DFT results

* Al₂Tl₂OSe₃ [P3m1]: PBEsol (remark: without LO-TO splitting) highest zone-center phonon 387 cm⁻¹
* CaYAgSe3 [Cmcm]: PET-MAD-S 1.6+D3(BJ) (machine-learned potential) (remark: without LO-TO splitting) highest zone-center phonon 208 cm⁻¹
* Mg₃Hf₂TiIr₃Al₃ [Imm2], -0.75% biaxial strain in the (001) plane: r2SCAN (remark: without LO-TO splitting) highest zone-center phonon 392 cm⁻¹
* fluorite-type SrCl₂ [Fm3̄m]: HSE06+D3 (remark: without LO-TO splitting) highest zone-center phonon 181 cm⁻¹
* IrPtNiSi3 [R3m], on the lattice of CoPtNiSi3: PBEsol (remark: without LO-TO splitting) highest zone-center phonon 442 cm⁻¹
* Zn₃In₂O₆ [R3m], +1.5% biaxial strain in the (0001) plane: PET-OMAD-S (machine-learned potential) (remark: without LO-TO splitting) highest zone-center phonon 660 cm⁻¹
* NaFeI4 [I-4]: MACE-MPA-0 (machine-learned potential) (remark: not the ground state; doubtful: it relaxed to a cell whose proportions differ from the given one's by over 8%; without LO-TO splitting) highest zone-center phonon 212 cm⁻¹
* Ba2HfZrP4 [P2/m]: MACE-MPA-0 (machine-learned potential) (remark: without LO-TO splitting) highest zone-center phonon 302 cm⁻¹